r2SCAN+rVV10 gives Hg2CdTe2S (space group Cmc21) a rms displacement along one axis at 298 K (Hg) of 0.201 Å, a rms displacement along one axis at 298 K (Cd) of 0.158 Å, a rms displacement along one axis at 298 K (Te) of 0.151 Å and a rms displacement along one axis at 298 K (S) of 0.134 Å. r²SCAN gives the 197Au Mössbauer parameters of InAu6Sr12 (space group #204) a quadrupole splitting (Au) of 1.93 mm/s, a field gradient Vzz (Au) of 17.9 ×10²¹ V/m² and a field gradient's asymmetry (Au) of 0.28. r²SCAN gives Pt12Mn3Si (space group #123) a field gradient Vzz (Si) of -0.33 ×10²¹ V/m². r²SCAN predicts that AuMn2N (space group #194) has a quadrupole coupling size (Au) of 86.0 MHz and a highest NQR line (Au) of 48.2 MHz. r2SCAN with HSE06's shift gives amorphous Sb50Ge19Se31 (remark: a learned potential made the glass; this method failed a lab check: Tauc gap, between like materials) a calculated Tauc gap of 0.323 eV. r²SCAN predicts that La8O8Te3Se (space group #123) has a hole polaron mass of 2.1 m_e. r2SCAN+U+rVV10 shifted to the HSE06 gap predicts that V3TeBr4Cl3 (space group #1) has a refractive index at 589 nm (at 25° from a) of 2.25, a refractive index at 589 nm (at 54° from c) of 2.47 and a refractive index at 589 nm (at 35° from b) of 2.85. r²SCAN gives the 193Ir Mössbauer parameters of IrMgLiH6 (space group #215) a quadrupole splitting (Ir) of -0.18 mm/s, a field gradient Vzz (Ir) of -1.20 ×10²¹ V/m² and a field gradient's asymmetry (Ir) of 0.00.